LiSbF6(10-10) surface (R-3, no. 148), 4.5 Å slab by PBEsol+D3(BJ) → ionization potential 7.52 eV